Ag_Cu at the (101)[010] symmetric tilt grain boundary in θ-CuAl₂, solute coverage of one atom per 0.92 nm² by r2SCAN (remark: not checked against measurements; a lower structure of the clean boundary exists) -> ΔE_seg for the lowest-energy segregation site, bulk CuAl₂ substitutional reference (negative = attractive) -0.23 eV
clean Si₀.₅Ge₀.₅(001)-(2×1) at the in-plane lattice constant of Si (−2.0% strain), reaction SiH4(g) → SiH3* + H* (dissociative adsorption; SiH3 goes to the Si atom and H to the Ge atom) at the two atoms of one dimer (bare Si and bare Ge), periodic surface cell, 2.36 nm² by transition-state theory on HSE06-D3(BJ)//r2SCAN+rVV10 (remark: r2SCAN+rVV10 missed its lab check on barriers; one random arrangement of the alloy) -> log10 of the number of barrier crossings per second per free site from the gas at 1 Torr, 400 °C 1.9, log10 of the number of barrier crossings per second per free site from the gas at 1 Torr, 600 °C 2.3, log10 of the number of barrier crossings per second per free site from the gas at 1 Torr, 800 °C 2.5, log10 of the number of barrier crossings per second per free site from the gas at 1 Torr, 1000 °C 2.7, lg(k/s⁻¹), adsorbed state → TS, at 400 °C 8.0, lg(k/s⁻¹), adsorbed state → TS, at 600 °C 8.9
an isolated pair of neutral Cl and Au atoms, lowest electronic state found, relative to the separate atoms by scalar-relativistic CCSD(T) (remark: not checked against measurements; less sure, as one determinant describes the pair poorly) -> interatomic potential at 0.7 Å 625.3 eV
the reaction CH3OH* → CH3* + OH* on Si-terminated tetragonal WSi2(112) by rev-vdW-DF2 (remark: this method missed its lab check; a structure isn't fully relaxed) -> E_TS − E_IS, with the adsorbed reactant as initial state 0.83 eV, E_a,app (from the gas-phase reactant) 0.12 eV
LaAuAl3 in I4mm, r2SCAN structure by r2SCAN -> mean Fermi velocity v_F 8.02 ×10⁵ m/s
wurtzite GaN in P63mc, F on N's site next to O on N's site, in its lowest form at each charge by DD-r2SCAN (remark: the pair may not be bound; not checked against measurements) -> relaxation volume (charge state +3, electron reservoir at the VBM) 8.2 Å^3, relaxation volume ΔV_rel of the +3 charge state, Fermi energy at the conduction band edge 26.3 Å^3, ∂E^f/∂ε_biax, (001) plane, tensile ε > 0, q = +3, E_F = VBM -262 meV/%, strain derivative of the defect formation energy for uniaxial stress along [100] (tensile strain positive), charge state +3, E_F at the VBM, minimum over defect orientations -92 meV/%, strain coefficient of the formation energy (tension positive) for uniaxial loading along [100] with free lateral relaxation, most positive over orientations, charge +3, Fermi level at E_V -85 meV/%
CoSi₂(111) (bare, Si-Co-Si termination), H2 adsorbed, simulation cell cross-section 1.10 nm² by r2SCAN+rVV10 (remark: not checked against measurements) -> molecular ΔE_ads (negative for binding) -0.04 eV
Ru(0001) with 4.0 F per nm² on its terrace, etch step *RuO3 + *F → RuO3F(g) (the Ru is an adatom, and takes F from the terrace), 1.01 nm² cell by RPBE//r2SCAN+rVV10 (remark: not checked against measurements; other bonds change too; the open-shell product is less sure) -> ΔE_r for forming the separated products 3.67 eV, negative of the adsorption energy of the gaseous product in its most stable adsorbed form found 3.08 eV
single gas-phase pair of neutral Ne and Ba atoms, lowest-energy electronic solution found, vs. two non-interacting atoms by scalar-relativistic r2SCAN (remark: not checked against measurements) -> interatomic potential at 1.2 Å 41.31 eV, interatomic potential at 1.3 Å 28.78 eV, interatomic potential at 1.4 Å 20.31 eV, interatomic potential at 1.5 Å 14.34 eV, interatomic potential at 1.6 Å 10.07 eV, interatomic potential at 1.8 Å 4.823 eV
single gas-phase pair of neutral Al and Os atoms, lowest-energy electronic solution found, vs. two non-interacting atoms by scalar-relativistic ωB97M-V (remark: not checked against measurements) -> interatomic potential at 0.6 Å 781.2 eV, interatomic potential at 0.7 Å 460.8 eV, interatomic potential at 0.8 Å 284.7 eV
m-ZrO₂ (110) slab in vacuum (P21/c, 8 cation layers), H₂O uptake: 3 per 39 Å² per face by r2SCAN+rVV10 (remark: not checked against measurements) -> mean interplanar spacing of cation planes 1 and 2 over both film surfaces, indexed from each surface inwards 1.575 Å, mean interplanar spacing of cation planes 2 and 3 over both film surfaces, indexed from each surface inwards 2.075 Å, mean interplanar spacing of cation planes 3 and 4 over both film surfaces, indexed from each surface inwards 1.553 Å, mean interplanar spacing of cation planes 4 and 5 over both film surfaces, indexed from each surface inwards 2.098 Å
F⁻ formation from gaseous SiF₂(OSiH₃) by electron-induced ion-pair dissociation, leaving SiF(OSiH₃)⁺ by B2GP-PLYP-D3(BJ)//ωB97X-D3(BJ) (remark: not checked against measurements) -> thermodynamic threshold energy at 0 K 10.60 eV
hydroxylated alpha-phase Al₂O₃ (0001) with 15.3 × 10¹⁴ bridging OH groups per cm², F atom (bonded to 2 Al of the surface) of reacted PF5 (split into F4HOP (with OH from the slab, with no bond to the surface) and F (on Al)), areal coverage of 0.73 per square nanometer by HSE06 ΔSCF on r2SCAN+rVV10 geometries (remark: its lab check passed, but had no case like this; other products may be lower) -> E_B(F 1s) (adsorbate-free surface E_vac = 0, calibrated to one experimental line) 689.33 eV
Ir(111) surface reaction Ir(acac)3* + O* → Ir(CH₃C(O)CC(CH₃)O)(acac)2* + OH*, acac: acetylacetonate by harmonic transition-state theory on rev-vdW-DF2 (remark: this method missed its lab check on barriers; the barrier may be far too high, as the path may not begin at the reactant's lowest pose) -> 200 °C forward rate constant per site at unit coverages, log10(k/s⁻¹) -0.5, 300 °C forward rate constant per site at unit coverages, log10(k/s⁻¹) 2.1, 400 °C forward rate constant per site at unit coverages, log10(k/s⁻¹) 3.8, log10 k_b (s⁻¹ per site, unit coverages) at 300 °C -3.9
niobium-doped 2H-MoSe₂ (P63/mmc) at a doping level of 6.7×10²⁰ atoms/cm³ (4.17% Mo-site substitution), non-SOC calculation, bulk layered phase, ordered array of charge-neutral dopants, undoped lattice constants from r2SCAN+rVV10 by TASK on r2SCAN+rVV10 geometries (remark: the same calculation in HSE06 missed its lab check) -> optical effective mass m*_opt (undoped host, rigid bands, same hole concentration) 0.949 m_0, bare plasma energy for the same number of holes in the rigid bands of the undoped host 0.989 eV
amorphous In-Zn mixed oxide with a molar In-to-Zn ratio of 1:3, Zn atom (bonded to 4 O; 2.64 Å from the defect) at an O vacancy (charge +2; the missing O was bonded to 4 Zn; nearest metals Zn at 2.4 Å, Zn at 2.5 Å, Zn at 2.6 Å, Zn at 2.6 Å and Zn at 3.3 Å) by LAK on r2SCAN geometries (remark: such values missed their lab check; a learned potential made the glass; includes a lasting rearrangement of the glass; the sign means little, as η is near 1) -> QCC C_Q for Zn-67 -22.7 MHz
reaction SiH2I2* → SiH2I* + I* on Si-terminated PtSi(011) (axes b < a < c) precovered with 3.8 CH2CHCH2 per nm², cell cross-section 1.58 nm^2 by rev-vdW-DF2 (remark: the barrier may be too high, as the path starts above the reactants' lowest state) -> transition-state Si–I bond length for the bond being broken 2.72 Å, modulus of the imaginary harmonic frequency of the transition structure on a rigid slab 212 cm-1, Bader charge on the adsorbate in the transition state (net) 0.01 e, ΔZPE‡ (forward) -0.05 eV
gaseous Nb(OEt)3, name: triethoxoniobium by ωB97X-D3(BJ) -> zero-point vibrational energy 5.757 eV
F⁻-assisted hydrolysis of the Si–N bond in the silicon nitride cluster model Si(OH)₃-N(SiH₃)₂ in aqueous solution, 3 more waters included explicitly, 1 mol dm⁻³ etchant, proceeds directly with no adduct by PBE0-D3(BJ)/SMD//B3LYP-D4 (remark: this method missed its lab check) -> Gibbs energy change ΔG for forming the prereaction complex from the separated reactants at 25 °C -1.0 kJ/mol, transition-state free energy relative to infinitely separated reactants at 25 °C (Si–O bond forms as Si–N bond breaks, with H transfer) 96.8 kJ/mol, free energy of the product complex with respect to the isolated reactants at 25 °C -27.4 kJ/mol
InAs (F-43m) with Si on 3.12% of the In sites (5.6×10²⁰ cm⁻³), periodic array of neutral dopants, at the undoped r2SCAN+rVV10 lattice, no spin-orbit coupling by HSE06 on r2SCAN geometries (remark: this method missed its lab check; the sampled k-points may miss some valleys) -> optical bandgap increase of the undoped host with as many excess electrons in a homogeneous neutralizing background 1.449 eV, optical effective mass of the undoped host with the same number of electrons added in a jellium background 0.228 m_0, unscreened plasma frequency of the undoped host with the same number of electrons in a jellium background 1.83 eV
polar orthorhombic (Pca21) ZrO2 with Gd on 6.25% of the cation sites and compensating vacancies on 1.56% of the O sites, (001) film at -3% biaxial strain, one quasi-random Zr30Gd2O63 cell, uniform polarization reversal with the polar and spacer layers swapping roles by r2SCAN+rVV10 -> average relative displacement of anions and cations on polarization reversal 0.544 Å, effective anion charge averaged over the switching path -2.10 e
third transition state in the aqueous cleavage of the Si-O bond of SiF3-OSiH3 (a cluster model of SiO2) by HF with H3PO4, 3 further explicit waters, etchant at 1 mol/L, its parts already together, associative path; at this point: 2 H transfers by ωB97M-V/SMD//B3LYP-D4 -> Wiberg index of the scissile Si–O bond to the leaving group 0.48, q_IAO(central Si) 1.98 e, net atomic charge of the leaving O from IAO population analysis -0.91 e
α-quartz SiO2(0001) with 9.7 geminal silanols per nm², etch step (*O)2SiF2 + CHF3(g) → (*O)SiF3 + *OCHF2 (CHF3 breaking the Si-O back bond), 1.44 nm² cell by HSE06-D3(BJ)//r2SCAN+rVV10 (remark: r2SCAN+rVV10 missed its lab check on barriers) -> forward barrier from the adsorbed state 3.22 eV, transition-state energy relative to the separated reactants 2.94 eV, activation energy of the reverse reaction 1.24 eV
InF₃(011̄2) surface, ligand transfer F* + Hacac → acac* + HF, which hands acac to a top In atom (originally bonded to 6 F), 1.17 nm^2 surface supercell by r2SCAN+rVV10 -> q_Bader(F, reacting atom) at the TS -0.75 e, q_Bader(H, reacting atom) at the TS 0.76 e
reaction IrH(PF₃)(g) → IrH(g) + PF₃(g) by B2GP-PLYP-D3(BJ)//ωB97X-D3(BJ) (remark: not checked against measurements; includes a large, rough spin-orbit shift) -> bond dissociation energy D_0 2.55 eV
gaseous Ir(OH)2⁻, triplet, anion of: dihydroxoiridium by B2GP-PLYP-D3(BJ)//ωB97X-D3(BJ) (remark: the singlet is spin-contaminated, so the true gap is probably about twice this) -> ΔE(triplet → singlet) excluding zero-point energy 0.28 eV
Mo(110), with half a layer of O in threefold hollows (2×1), O atom (in C8H8O2Ru; bonded to C, and to 2 Mo of the surface) of reacted tricarbonyl(1,3-cyclohexadiene)ruthenium (split into C8H8O2Ru (on Mo and O) and CO (on Mo)), coverage 0.89 per nm² by r2SCAN ΔSCF on r2SCAN+rVV10 geometries (remark: not checked against measurements; other products may be lower) -> core-level O 1s binding-energy shift (relative to O bonded to C in gaseous Ru(chd)(CO)3, after adding the adsorbate-free surface's work function) -2.39 eV, initial-state part of the O 1s shift (relative to O bonded to C in gaseous Ru(chd)(CO)3, after adding the adsorbate-free surface's work function) 0.57 eV, final-state (screening) part of the O 1s shift (relative to O bonded to C in gaseous Ru(chd)(CO)3, after adding the adsorbate-free surface's work function) -2.96 eV
Mo–O bond cleavage in MoO₂(OH)-OMoO₂OH (a cluster model of MoO₃) by aqueous NH₂OH attacking through its O atom, microsolvated by 3 extra waters, 1 mol/L etchant, metal binds the entering ligand first by LC-ωPBE-D3(BJ)/SMD//B3LYP-D4 (remark: this method missed its lab check; in ωB97M-V/SMD it lies below a neighboring minimum, so is no barrier from that side; includes the metal's uptake of water; the metal may hold too few waters; forms with a further bridge, which can be much lower, were left out) -> G(TS2) − G(separated reactants) for Mo–O bond breaking with H transfer at 25 °C 12.1 kJ/mol
h-BN in P63/mmc, Cr on B's site by HSE06 -> nearest-neighbour Cr–N distance, charge state +1 1.77 Å, off-center distance of the Cr dopant, charge state +1 1.00 Å, nearest-neighbour Cr–N distance, charge state 0 1.83 Å, off-center distance of the Cr dopant, charge state 0 1.05 Å, nearest-neighbour Cr–N distance, charge state -1 1.90 Å, off-center distance of the Cr dopant, charge state -1 1.10 Å
splitting of adsorbed CH₃C(CH₂)(CH₃)N into adsorbed CH₃C(CH)(CH₃)N and one hydrogen adatom on the silicon-terminated (101̄1) plane of hexagonal MoSi₂ by harmonic transition-state theory on rev-vdW-DF2 (remark: this method missed its lab check on barriers) -> 200 °C forward rate constant, log10(k/s⁻¹) 3.4, 300 °C forward rate constant, log10(k/s⁻¹) 5.1, 400 °C forward rate constant, log10(k/s⁻¹) 6.3, log10 k_b (s⁻¹ per site, unit coverages) at 300 °C 2.1
the reaction CH3CH2OH* + Cl* → CH3CH2O* + HCl* on Rh(111) by RPBE//rev-vdW-DF2 (remark: not checked against measurements) -> energy change of the surface reaction, each species adsorbed on its own 1.26 eV
tantalum(V) nitride (Ta₃N₅) in Cmcm, interstitial Cu atom (Cuᵢ), each chemical potential set to the energy per atom of the pure element by rev-vdW-DF2 with HSE06 band edges (remark: a lower state may be missing; not checked against measurements) -> defect formation energy E^f for a mid-gap Fermi level 0.31 eV, q minimizing the formation energy E_f(q) at E_F = E_g/2 above the VBM 1 e